Calculated properties

crystal, space group, system, measured, functional, remark, result
Ca2FeCo3Si2P2, "C2, monoclinic", (001) in-plane biaxial strain of -2.4%, -, DFT-PBEsol, -, lowest zone-center optical phonon frequency (negative if imaginary) 175.1 1/cm
Ti4NO, P2/m, -, -, hybrid DFT (HSE06), -, lowest zone-center optical phonon frequency (negative if imaginary) 177.0 1/cm
α-PbO2-type SnO2, Pbcn, +5.4% shear strain between [010] and [100], "unstrained SnO2 (rutile, P42/mnm): electronic permittivity 4 (directional average); unstrained SnO2 (tetragonal, P42/mnm): refractive index 1.997 (293 K)", r2SCAN+D3(BJ)-ATM, -, lowest zone-center optical phonon frequency (negative if imaginary) 141.7 1/cm; average high-frequency dielectric constant 4.205; static refractive index n(0) averaged over directions 2.051
MgInGaTe4, "I-4, tetragonal", -, -, DFT-PBEsol, -, lowest zone-center optical phonon frequency (negative if imaginary) 50.64 1/cm
K3Zn2F7, "I4/mmm, tetragonal", -, -, DFT-PBEsol, -, lowest zone-center optical phonon frequency (negative if imaginary) 62.68 1/cm; average high-frequency dielectric constant 2.297; static refractive index n(0) averaged over directions 1.516; double refraction (n_e − n_o) -0.010
Cd2Hg2ZnS5, "I-4m2, tetragonal", (001) in-plane biaxial strain of -1.5%, -, DFT-PBEsol, -, lowest zone-center optical phonon frequency (negative if imaginary) 25.64 1/cm
CdLa3O, "Pm-3m, cubic", -, -, SevenNet-l3i5 (machine-learned potential), -, lowest zone-center optical phonon frequency (negative if imaginary) 36.85 1/cm
NiAuSn, "I4/mmm, tetragonal", -, -, SevenNet-0 (machine-learned potential), -, lowest zone-center optical phonon frequency (negative if imaginary) 38.81 1/cm
ZnPd5As, P4/mmm, -, -, AM05, -, lowest zone-center optical phonon frequency (negative if imaginary) 91.29 1/cm
Bi2SbS, "R-3m, rhombohedral", -, -, DFT-PBEsol, -, lowest zone-center optical phonon frequency (negative if imaginary) 46.99 1/cm
CrCo2Al, Fm-3m, -, -, DFT-PBEsol, -, lowest zone-center optical phonon frequency (negative if imaginary) 240.3 1/cm
Au3Li, "P4/mmm, tetragonal", in the unit cell of Au3Zn, -, DFT-PBEsol, -, lowest zone-center optical phonon frequency (negative if imaginary) 60.31 1/cm
LuScTe2BrCl, "Pmm2, orthorhombic", -, -, rVV10, -, lowest zone-center optical phonon frequency (negative if imaginary) 46.94 1/cm
HfGaAl2, "I4/mmm, tetragonal", -, -, hybrid DFT (HSE06), -, lowest zone-center optical phonon frequency (negative if imaginary) 80.28 1/cm
Fr2CdH4, I4/mmm, +5.4% shear strain between [001] and [110], -, DFT (r2SCAN), doubtful: two programs disagree under PBEsol, lowest zone-center optical phonon frequency (negative if imaginary) -139.4 1/cm
Mn2Ge, "P6_3/mmc, hexagonal", -, -, DFT-PBEsol, -, lowest zone-center optical phonon frequency (negative if imaginary) -54.79 1/cm
BeCdO2, "I-42d, tetragonal", P = 3 GPa, -, DFT-PBEsol, -, lowest zone-center optical phonon frequency (negative if imaginary) 119.5 1/cm; average high-frequency dielectric constant 4.732; static refractive index n(0) averaged over directions 2.175; double refraction (n_e − n_o) -0.016
ZrRuTe, "F-43m, cubic", -, -, DFT (r2SCAN), -, lowest zone-center optical phonon frequency (negative if imaginary) 180.1 1/cm
tungsten monohydride (WH), "P6_3/mmc, hexagonal", "(0001)-plane biaxial strain: -4.5%, cell clamped out of plane", -, DFT (r2SCAN), -, lowest zone-center optical phonon frequency (negative if imaginary) 160.7 1/cm
Sr2Mn4PbGe3, "Amm2, orthorhombic", -, -, DFT-PBEsol, -, lowest zone-center optical phonon frequency (negative if imaginary) 63.05 1/cm
SrLi2SiTe4, "I-42m, tetragonal", (001) in-plane biaxial strain of +0.8%, -, MACE-MPA-0 (machine-learned potential), -, lowest zone-center optical phonon frequency (negative if imaginary) 38.17 1/cm
Si4GeSn3, "R3m, rhombohedral", -, -, DFT-PBEsol, -, lowest zone-center optical phonon frequency (negative if imaginary) 33.32 1/cm
chalcostibite CuSbS2, Pnma, -, -, DFT (r2SCAN), -, lowest zone-center optical phonon frequency (negative if imaginary) 35.14 1/cm
Co2NiAl, "P4/mmm, tetragonal", uniaxially strained by -1% along [110], -, DFT (r2SCAN), -, lowest zone-center optical phonon frequency (negative if imaginary) 182.8 1/cm